First-principles data

optB88-vdW//rev-vdW-DF2 run on Si-terminated NiSi2(111) with an adlayer of CH2CHCH2, 1.15 nm² cell (remark: not checked against measurements; the surface itself rearranges; a forced packing, past saturation) finished: adlayer formation energy per adsorbate at 8.7/nm², with gaseous CH4 and H2 as reference states = 3.18 eV, adlayer formation energy per adsorbate at 9.5/nm², with gaseous CH4 and H2 as reference states = 3.61 eV
r2SCAN with HSE06 band edges run on rutile SnO2 in P42/mnm, Si on Sn's site, with the pure elements as reservoirs (remark: not checked against measurements) finished: formation energy (EF = Eg/2) = -1.60 eV, equilibrium charge state for a mid-gap Fermi level = 0.00 e
r²SCAN run on an O vacancy near the interface of SiO2 on GaN(1-100), 0.7 Å into the amorphous SiO2 from interface 2, at a site bonded to 1 Ga + 1 Si (remark: one site in one model; shallow levels aren't counted) finished: equilibrium charge state with EF = E_VBM of GaN = 2 e, stable defect charge state at EF = EC of GaN = 0.00 e
ωB97M-V//ωB97X-D3(BJ) run on gas-phase dissociation Ga(NMe3) → Ga + NMe3 (remark: not checked against measurements) finished: BDE at 0 K = 0.43 eV
r²SCAN run on CSi in P63mc, #186, Holt IDB on the (10-10) plane, after sliding sideways from the ideal structure (remark: not checked against measurements) finished: fault energy per unit area = 2114 mJ/m²
HSE06 on r2SCAN+rVV10 geometries run on polar o-ZrO2 with 3.12% of the cations replaced by Mg and 1.56% of the O sites left vacant as compensation, (001) film at -3% biaxial strain, one quasi-random Zr31MgO63 cell, uniform polarization reversal through the tetragonal structure (remark: not checked against measurements) finished: ferroelectric switching energy barrier = 32.4 meV per formula unit
ωB97X-D3(BJ) run on gaseous SiCl3OOH finished: permanent electric dipole moment (μ) = 1.54 D
r2SCAN-D4/SMD//B3LYP-D4 run on aqueous cleavage of the Ge-S bond of Ge(OH)3-SGeH3 (a cluster model of sulfur-passivated germanium) by HF with H3O⁺, 3 further explicit waters, etchant at 1 mol/L, its parts already together, associative path (remark: this method missed its lab check) finished: Gibbs free energy of activation ΔG‡ at 25 °C for the greatest climb from the reactants or any previously reached minimum = 56.6 kJ/mol, log10 of the reaction rate per bond in 1/s from the Eyring equation at 25 °C with the preassociated etchant complex at 1 M = 2.9
transition-state theory with Eckart tunneling on CCSD(T)//ωB97X-D3(BJ) run on gas-phase reaction HfCl4 + SiH3OSiOSiH3 → Hf(SiCl(OSiH3)2)Cl3, second reactant: a molecular model of a twofold Si, which is a silylene; surface modeled: silica (remark: not checked against measurements; overstated, as the saddle lies below the reactants; its basis overbinds saddles with such heavy atoms, so the barrier is probably too low) finished: log10 k at 100 °C (high-pressure limit, k in cm³ molecule⁻¹ s⁻¹) = -10.5, log10 k at 200 °C (high-pressure limit, k in cm³ molecule⁻¹ s⁻¹) = -11.5, log10 k at 300 °C (high-pressure limit, k in cm³ molecule⁻¹ s⁻¹) = -12.2, log10 k at 400 °C (high-pressure limit, k in cm³ molecule⁻¹ s⁻¹) = -12.7
r2SCAN+rVV10 run on cation-deficient wurtzite Zn0.67Mg0.33O with 4.17% of cation sites vacant to compensate Sn on 4.17% of cation sites, stress-free, one quasi-random Zn28Mg16Sn2O48 cell, single domain (remark: functionals disagree widely) finished: electronic (clamped-ion) part of the piezoelectric coefficient e33 = -0.34 C/m2, internal-strain part of the piezoelectric stress constant e33 = 2.49 C/m2
rev-vdW-DF2 run on an antiparallel bilayer of GaSe sliding from AbbA BaaB to AbbA CbbC stacking, sites lettered from the bottom, anions in capitals (remark: not checked against measurements; sensitive to the choice of valence shells) finished: interlayer binding energy (in AbbA CbbC stacking) = 15.65 meV/Å², sliding barrier (out of AbbA CbbC stacking) = 15.67 meV per unit cell, sliding barrier per area (out of AbbA CbbC stacking) = 1.265 meV/Å², sliding barrier (out of AbbA BaaB stacking) = 12.61 meV per unit cell, peak interlayer shear stress (out of AbbA CbbC stacking) = 297 MPa
PBEsol run on Al3Ti in I4/mmm, randomly placed Al vacancies, D022 structure, 12.0 per 100 lattice sites, or 16% of the Al sites (remark: the lattice partly rebuilt itself on relaxing; a cell changed shape, which a film might not allow; not fully relaxed) finished: root-mean-square displacement of atoms from their ideal lattice positions = 0.64 Å, largest principal strain against the perfect crystal at equal volume (in any cell, uncertain by up to 2 points) = 7.9 %
CCSD(T)//ωB97X-D3(BJ) run on gas-phase ion-pair formation e⁻ + GeHMe3 → GeMe3⁺ + H⁻ + e⁻ (remark: not checked against measurements) finished: thermodynamic threshold energy at 0 K = 9.28 eV
rev-vdW-DF2 run on subsurface O_i in Ru(10-10), 1.4 O atoms/nm², most stable site 2.15 to 4.3 Å deep finished: Δr_max (host atoms) = 0.37 Å, elastic strain energy stored in the host lattice = 2.05 eV
binary-encounter-Bethe (BEB) theory on Hartree-Fock orbitals with an ωB97M-V threshold run on gaseous Ti(NH2)2(NMe2), name: diamido(dimethylamido)titanium (remark: not checked against measurements; Hartree-Fock's electronic state may differ from DFT's) finished: total electron impact ionisation cross-section at 50 eV = 15.8 Å², total electron impact ionisation cross-section at 70 eV = 16.8 Å², total electron impact ionisation cross-section at 100 eV = 16.5 Å², total electron impact ionisation cross-section at 200 eV = 13.3 Å², total electron impact ionisation cross-section at 500 eV = 7.91 Å², total electron impact ionisation cross-section at 1000 eV = 4.82 Å²
r2SCAN+rVV10 run on TiO2 in the rutile structure with Al on 2 of the Ti sites and 1 O site left vacant in 8 formula units, lowest arrangement found, (110) film at -2% biaxial strain, space group Cm (remark: not checked against measurements) finished: mean Al–X distance (X = bonded atom) = 1.854 Å, minimum bond length around Al = 1.775 Å, effective number of neighbours coordinating aluminum = 5.5, largest Al displacement magnitude u_max from ideal positions = 0.28 Å, mean Ti–X distance (X = bonded atom) = 1.903 Å, minimum bond length around Ti = 1.736 Å
transition-state theory on PBE0-D3(BJ) run on the gas-phase reaction SnH3(OtBu) → SnH3(OH) + Me2C=CH2 (remark: not checked against measurements) finished: log10 k∞ (s⁻¹) at 200 °C = -12.1, log10 k∞ (s⁻¹) at 300 °C = -7.5, log10 k∞ (s⁻¹) at 400 °C = -4.3
PBEsol with a finer k-mesh on r2SCAN+rVV10 geometries run on short-circuited metal-ferroelectric-metal capacitor of P4mm BaTiO3(001) with VO2-terminated SrVO3(001) as the metal, 17 cation planes thick, ending in BaO, cubic perovskite SrVO3 strained to fit the film, abrupt single-domain model (remark: the same calculation in r2SCAN+rVV10 missed its lab check; carriers spilled into the film in r2SCAN+rVV10, so barriers and fields reflect a pinned band edge, not the interface; includes any change in the interface's bonding) finished: ΔφBn on switching P from pointing toward the electrode to pointing away from it = 0.48 eV
r²SCAN run on a-Ga-Zn-O (cation ratio Ga:Zn = 1:5), Zn atom (bonded to 4 O; 2.64 Å from the defect) at interstitial H (charge -1; as a hydroxyl; nearest metals Zn at 2.4 Å, Zn at 2.4 Å, Zn at 2.6 Å, Zn at 2.6 Å and Zn at 2.7 Å) (remark: such values missed their lab check; a learned potential made the glass; metals trap two of the electrons, and in HSE06 such forms are almost never as stable as charge +1; includes a lasting rearrangement of the glass; the sign means little, as η is near 1) finished: C_Q (e²qQ/h) of ⁶⁷Zn = 25.1 MHz, EFG tensor asymmetry = 0.96
HSE06 run on monoclinic O2Zr, manganese substitutional on zirconium (Mn(Zr)) (remark: less sure for a partly filled d or f shell; the carriers may be the host's own; a charge may not be stable; the host's gap may be too narrow; this method missed its lab check) finished: (3+/+) level relative to the valence band maximum = 0.69 eV, (3+/+) level's depth below the conduction band minimum = 4.57 eV
r²SCAN run on Si in Fd-3m, ordered alloy with B on 1 of 32 Si sites, neutral Si31B cell of symmetry I-43m, in tension along [111], other stresses relaxed (remark: past the peak, where the crystal may have given way) finished: true tensile stress at 17.2% strain = 19.6 GPa
PBEsol (partly with r2SCAN force constants) + T-matrix and Boltzmann transport run on AlSb, carbon substitutional on antimony (C(Sb)), charge -1, no free-carrier scattering, 1e20 defects/cm³ (remark: the same calculation in r2SCAN missed its lab check on dopants that give free carriers; the defect's scattering is probably a little low) finished: reduction in lattice thermal conductivity at 300 K = 49 %, increase in thermal resistivity at 300 K = 24 m K/kW
ωB97X-D3(BJ) run on gaseous MoCpCl(CO)2, name: dicarbonylchloro(cyclopentadienyl)molybdenum (remark: a ground state's spin is unsure) finished: shortest center-to-ligand Mo-C distance = 1.960 Å, center-to-ligand d_max(Mo–C) = 2.392 Å, Mo–Cl distance = 2.313 Å, angle between two Mo–C bonds = 75 °, angle C-Mo-Cl = 101 °, ∠(C–Mo–Cp_cent) = 120 °
r2SCAN ΔSCF on HSE06 geometries run on Al2O3-on-Al0.25Ga0.75N heterostructure with (0001) substrate orientation, Ga atom (bonded to 3 N at 1.87 to 1.90 Å; 2.2 Å from the defect's centre; 1.3 Å into the Al0.25Ga0.75N from the interface at the Ga face (0001) of Al0.25Ga0.75N) at an O vacancy (charge +2; 0.8 Å into the amorphous Al2O3 from the interface at the Ga face (0001) of Al0.25Ga0.75N) in a stack (remark: atoms' shifts narrowly missed their lab check; one small model of the interface; the glass has partly ordered) finished: Ga 2p core-level shift relative to the mean binding energy inside defect-free Al0.25Ga0.75N = 1.56 eV